At the DFT-PBE level, a neutral F interstitial in Cd2Hg3Se2Te3 (space group Cm) (30-atom cell, from the pure elements) shows a formation energy E$_{f}$ of -1.89 eV.

At the DFT-PBEsol level, a Si-for-B substitution (next to 4 Hf and 2 Ta) in tetragonal HfTaB$_{2}$ (space group P4/mmm) (substitution level 1/16) shows a DOS within ~0.4 eV of E$_{F}$ of 0.325 states/eV per atom.

According to RPBE, nitratine (NaNO3) (space group R-3c) has a calculated width of the largest electronic gap close to E$_{F}$ of 3.010 eV and a calculated occupied-unoccupied gap of 3.010 eV.

According to optB88-vdW, B1 ScN (remark: doubtful: so small a gap may close between the k-points) has a calculated band gap E$_{g}$ of 0.02 eV. As measured, it has a band gap of 0.9 eV.

According to DFT-PBEsol, rhombohedral InAlPAs (space group R3m) (-1.5% biaxial strain in the (0001) plane, indexed on the ordered cell) has an a of 4.014 Å and a unit-cell parameter c of 20.25 Å.

At the DFT (LDA) level, a neutral Zn monovacancy (site 1 of 2) in trigonal CdMgZn$_{2}$S$_{4}$ (space group P3m1) (relative to the pure elements, supercell of 32 atoms) (remark: doubtful: it includes the strain energy of another functional's geometry) shows a formation energy E$_{f}$ of 4.22 eV.

At the DFT-PBEsol level, rhombohedral CuAgBr$_{2}$ (space group R3m) shows a formation energy of -0.34 eV atom⁻¹.

According to hybrid DFT (HSE06), the monoclinic RbFeS$_{2}$(001) surface (space group C2/c) (4.8 Å thick layer) has a maximum atom-resolved spin moment of 2.818 Bohr magnetons.

According to revPBE+D3(BJ), a neutral Cu interstitial in SnOS (space group P213) (24-atom cell, from the pure elements) (remark: doubtful: it includes the strain energy of another functional's geometry) has a formation energy E$_{f}$ of 1.61 eV.

At the DFT (r2SCAN) level, the monoclinic BaSnS$_{2}$(010) surface (space group P2$_{1}$/c) (12.1 Å thick layer) shows an ionisation energy of 4.03 eV.

According to DFT (r2SCAN), an As-for-Pb substitution (next to 1 C) in a sheet of Pb$_{3}$Si$_{2}$C$_{3}$ (with 16.7% arsenic) has a DOS within ~0.4 eV of E$_{F}$ of 0.171 states/eV per atom.

At the DFT-PBEsol level, Tl3AsS3 (space group R3m) shows a calculated width of the largest electronic gap close to E$_{F}$ of 0.684 eV and a calculated occupied-unoccupied gap of 0.684 eV.